Simulation summary

Calculations on CH₃NH₂ adsorbed on the Mo (321) facet with detailed balance with unit sticking on rev-vdW-DF2 (remark: this method missed its lab check on binding energies) yield a log10 of the desorption rate constant in s⁻¹ (200 °C) of 2.5, a log10 of the desorption rate constant in s⁻¹ (300 °C) of 4.9 and a log10 of the desorption rate constant in s⁻¹ (400 °C) of 6.5.